formula & space group & method & electron mass (along a) [m_e] & electron mass (normal to the ab plane) [m_e] & electron mass (along b) [m_e] \\
\hline
Tl$_{3}$YPu$_{2}$Se$_{6}$ & C2/m & r²SCAN+rVV10 & 6.1 & 29 & 38 \\